Computed values

We ran r2SCAN on the substitutional Ni-F pair (both on Cu sites) in cubic copper (Fm-3m) (108-site supercell, 4.33 Å apart, on lattice sites 4.37 Å apart, sharing 1 host neighbour) and found that its V<sub>rel</sub>(pair) − ΣV_rel(isolated defects) is 0.1 Å³, its maximum host-atom displacement is 0.07 angstrom, its Bader charge on Ni is -0.06 e, its shortest Ni-Cu interatomic distance is 2.49 angstrom, its off-centre shift of nickel relative to its lattice site is 0.01 angstrom and its Bader charge on F is -0.75 e. When the (In<sub>Ga</sub> + Mg<sub>Ga</sub>) complex in gallium mononitride (charge 0, spin 1/2, about C1 symmetry, nucleus: Ga with 4 N at 1.91 to 1.96 Å, 1.91 Å from the atom with the most spin, the 3rd highest in isotropic coupling's size of 3 such) is calculated with DD-PBE0 on HSE06 geometries (remark: may not be the lowest state of this charge; the cell is far too small for this state; sensitive to the k-mesh; the isotropic part lacks core polarization), the A<sub>iso</sub>(⁶⁹Ga) is -32.9 MHz and the axial hyperfine coupling constant b of ⁶⁹Ga (with A∥ = a + 2b) is -0.46 MHz. We ran RPBE on a single W adatom on the Al_0.75Si_0.25 top layer of Al(111) (remark: the same calculation in r2SCAN+rVV10 missed its lab check on metal adatoms; the adatom is metastable, as it's lower once it enters or rearranges the surface; the added element's arrangement is assumed) and found that its energy of adsorption from the free atom (negative for stable adsorption) is -5.066 eV. We ran PBE0-D3(BJ)//ωB97X-D3(BJ) on the formation of Pt(CH<sub>2</sub>)(CH<sub>3</sub>)(CO)<sub>2</sub> and HCl from Pt(CH<sub>3</sub>)<sub>2</sub>(CO)<sub>2</sub> and a free Cl atom via gas-phase abstraction (remark: the same calculation in ωB97M-V missed its lab check on activation energies; the saddle lies below the separated products) and found that its Δ‡H at 298 K (doublet PES, referenced to separated reactants) is -47.9 kJ/mol. When the reaction O-Ga(NMe2)2* + NH3 → O-Ga(NH2)(NMe2)* + HNMe2 (co-reactant's ligand exchange; following O-H* + Ga(NMe2)3 → O-Ga(NMe2)2* + HNMe2; the grafted Ga is bonded to one O and one OH of the surface) on α-cristobalite SiO2(101) with 4.9 single silanols per nm² (1.63 nm² cell) is calculated with HSE06-D3(BJ)//r²SCAN+rVV10 with a ωB97M-V cluster correction (remark: r2SCAN+rVV10 missed its lab check on barriers; a barrierless path may exist; a higher saddle may lie on the way; the saddle covers only a later part of the step), the reaction barrier with respect to the adsorbed initial state is 0.22 eV and the ΔE‡ relative to separated reactants is -0.64 eV. We ran optB88-vdW//rev-vdW-DF2 on the reaction Hf(CH3O)(MeCp)2(CH3)(NH3)* → Hf(CH3O)(MeCp)2(NH3)* + CH3* on Hf/N-terminated HfN(100) (remark: the same calculation in rev-vdW-DF2 missed its lab check) and found that its forward barrier E<sub>a</sub>,fwd, referenced to the adsorbed reactant is 1.34 eV. We ran HSE06 on the point defect Er<sub>Al</sub> in monoclinic YAl<sub>3</sub>N<sub>4</sub> (Cm) (an ordered alloy, on the 2a site with 4 N neighbours at a mean 1.96 Å) (remark: this charge state isn't settled) and found that its d<sub>NN</sub>(Er–N) at q = +1 is 2.19 angstrom, its off-center distance of the Er dopant, charge state +1 is 0.06 angstrom, its d<sub>NN</sub>(Er–N) at q = 0 is 2.20 angstrom and its off-center distance of the Er dopant, charge state 0 is 0.08 angstrom. When the etch step (*Ge)(*Si)(*SiH)GeH + H2O(g) → (*Ge)(*SiH)GeH(OH) + *SiH (H2O breaking the Ge-Si back bond) on Si0.5Ge0.5(100)-(2×1), with one H on each dimer atom (at the Ge that starts bonded to H at 1.54, Si at 2.40, Si at 2.46 and Ge at 2.44 Å, whose 2.40 Å bond breaks, 1.22 nm² cell) is calculated with HSE06-D3(BJ)//r²SCAN+rVV10 (remark: not checked against measurements; one random arrangement of the alloy), the initial-state adsorption energy E<sub>ad</sub> (negative for binding) is -0.23 eV and the E(product) − E(separated reactants) is 0.75 eV. When an Al atom (bonded to 5 O at 1.74 to 1.90 Å; 2.5 Å from the defect's centre; 4.8 Å into the amorphous Al2O3 from the interface) at an O vacancy (charge +2; 3.7 Å into the amorphous Al2O3 from the interface) in a stack of a-Al<sub>2</sub>O<sub>3</sub> on a-SiO<sub>2</sub> is calculated with HSE06 ΔSCF (remark: atoms' shifts narrowly missed their lab check; one small model of the interface; includes a wider rearrangement of the stack; the frozen core made Al's shifts 12% off in test molecules), the Al 2p CLS vs. the same atom with the defect absent is 1.80 eV. We ran r²SCAN-D4/SMD//B3LYP-D4 with 12 explicit outer waters on the complexation of aqueous WO(OH)3(H2O)2 by C2H5NO2 to form WO(C2H4NO2)(OH)2(H2O) plus 2 H2O (ligand, in any protonation state: glycinate) (remark: not checked against measurements, and ωB97M-V/SMD's mean absolute error on binding constants is 2.5 log units) and found that its base-10 logarithm of the equilibrium constant at 25 °C is 0.4. We ran r²SCAN on HSE06 geometries on the (Be<sub>Al</sub> + Hf<sub>Al</sub>) complex in aluminium nitride (charge -1, spin 1/2, about C1 symmetry, nucleus: Al with 4 N at 1.87 to 1.92 Å, 2.97 Å from the atom with the most spin) and found that its e²qQ/h of ²⁷Al is 2.76 MHz and its net unpaired spin inside the atomic Voronoi polyhedron is 0.096 electrons. When the aqueous oxidation of the Si-H bond of Si-H at a corner of a ten-atom cage cut from silicon and capped with H, as on a (111) face (a cluster model of silicon) by H2SO5 (3 further explicit waters, etchant at 1 mol/L, its parts already together, one-step oxidation) is calculated with PBE0-D3(BJ)/SMD//B3LYP-D4 (remark: this method missed its lab check; B3LYP-D4 and ωB97M-V disagree, so the saddle may be misplaced), the largest free energy barrier at 25 °C measured from the reactants or any preceding minimum is 100.8 kJ/mol and the log10 k (Eyring, per bond, k in s⁻¹, 25 °C, 1 M preassociated etchant) is -4.9. When a surface O atom (bonded to 2 H and 2 La; donating an H bond to Cl, donating an H bond to O; 0.2 Å above the adsorbate-free surface's top heavy atom) beside intact adsorbed HfCl4 on hydroxylated (0001) slab of hexagonal La<sub>2</sub>O<sub>3</sub> (OH coverage: 10.0 nm⁻²) (coverage 0.83 per nm²) is calculated with r²SCAN ΔSCF on r²SCAN+rVV10 geometries (remark: its lab check passed, but had no case like this; one of several forms of this termination; the surface is metastable, as it has a lower form; the substrate's O line converged slowly; a bond of the surface opens; a little less sure, as it converged slowly), the XPS chemical shift of O 1s from the substrate component is 3.99 eV and the relaxation contribution to the O 1s chemical shift with respect to the substrate peak is 1.80 eV. We ran r²SCAN with half a core hole on an O atom (neighbours In at 2.07 Å (which has 5 O), In at 2.15 Å (5 O), In at 2.21 Å (6 O), In at 2.30 Å (6 O)) in In<sub>2</sub>O<sub>3</sub> in the amorphous state (defect-free, quenched sample 5, 1 eV broadening, energy scale calibrated to ZnO's measured peak) (remark: not checked against measurements; a learned potential made the glass) and found that its O K-edge XAS peak cross-section (1st of 2 peaks) is 1.03 Mb and its X-ray absorption cross-section σ at the 2nd of 2 O K-edge peaks is 0.81 Mb. When the etch step (*N)2(*NH)Si(SH) + HF(g) + H2O(g) → (*N)2(*NH)SiF + H2O(g) + H2S(g) (HF replacing SH, with H2O as the proton's relay) on (0001)-oriented β-Si<sub>3</sub>N<sub>4</sub> covered by NH<sub>2</sub> and NH species at respective areal densities of 6.0 and 6.0 per nm² (1.50 nm² cell) is calculated with HSE06-D3(BJ)//r²SCAN+rVV10 with a CCSD(T) cluster correction (remark: r2SCAN+rVV10 missed its lab check on barriers; a barrierless path may exist; a higher saddle may lie on the way), the activation energy E<sub>a</sub> with respect to the adsorbed reactant state is 2.18 eV. We ran HSE06 on the point defect Rh<sub>Zn</sub> in zinc monoxide (charge 0, spin 3/2, about C3v symmetry, nucleus: Zn with 4 O at 1.96 to 1.98 Å, 3.27 Å from the atom with the most spin, mean of 6 alike) (remark: the isotropic part lacks core polarization) and found that its smallest-magnitude principal value of the ⁶⁷Zn hyperfine tensor is -0.58 MHz, its principal component of A(⁶⁷Zn) with the second-largest absolute value is -0.72 MHz and its largest-magnitude principal value of the ⁶⁷Zn hyperfine tensor is -1.21 MHz.